1. Ga3CuAs2Se2 (space group No. 115): DFT (PBEsol) bulk modulus 69 GPa
2. PbZrSr2O6 (space group No. 146): DFT (PBEsol) volume 14.2 Å³ per atom